1. MgPtSc8Te8 in #148: r2SCAN meta-GGA mean atomic volume 26 Å³/atom
2. Y2Nb3Ge4 in Pnma: r2SCAN meta-GGA mean atomic volume 19 Å³/atom
3. Rb4Sc15S21 in Cm: r2SCAN+rVV10 density ρ 3.17 g/cm^3, cohesive energy per atom 5.39 eV atom⁻¹, electronic DOS g(E_F) 0.279 per eV per atom
4. Eu2Mo3O12 in C2/c: r2SCAN+U (remark: the magnetic order is undecided) maximum magnetic moment on an individual atom 5.97 Bohr magnetons, saturation magnetization 0.59 T, energy gain of the FM state over the most stable alternative spin configuration 0.0 meV per magnetic atom
5. cotunnite-type SnCl2(001) surface in #62: r2SCAN+rVV10 surface energy 0.2 J m-2
6. TlGd4Al3Ta2O16 in #14: r2SCAN+rVV10 density ρ 8.18 g/cm^3, signed distance to the hull of all other phases (positive above) 29 meV atom⁻¹, cohesive energy per atom 6.97 eV atom⁻¹
7. NiPt2 in #62, neutral vacancy on the Ni sublattice (VNi): r2SCAN meta-GGA vacancy-induced Δμ_tot -1.39 Bohr magnetons
8. chalcopyrite BeSiP2(102) surface: r2SCAN meta-GGA surface energy 1.3 J m-2
9. NiNb7V7AsO32 in P1: r2SCAN+U density ρ 5.34 g/cm^3, signed distance to the hull of all other phases (positive above) 40 meV atom⁻¹
10. Sr5Cu12GeSi6Se24 in #5: r2SCANh mean atomic volume 23 Å³/atom
11. Li2Ca2SiTe in #26: r2SCAN+rVV10 mean atomic volume 23 Å³/atom
12. Hf(BH4)2F2 in I-4: r2SCAN+rVV10 net magnetic moment μ 0.0 Bohr magnetons per atom
13. Ti4Sb2S11 in #143: r2SCAN+rVV10 density ρ 3.23 g/cm^3, signed distance to the hull of all other phases (positive above) 48 meV atom⁻¹, cohesive energy per atom 4.59 eV atom⁻¹
14. SrNb6O16 in #38: r2SCAN+rVV10 mean atomic volume 13 Å³/atom
15. Hf5NbSi10As2(100) surface in #11: the study of adsorption in HSE06 (starting from r2SCAN's structures) E_ads(H) from HSE06 -0.33 eV, adsorption energy E_ads of OH calculated with the HSE06 hybrid functional 0.19 eV, HSE06 adsorption energy of H relative to that of OH -0.53 eV
16. Pt7AuSb16 in #2: r2SCAN+rVV10 bulk elastic modulus 117 GPa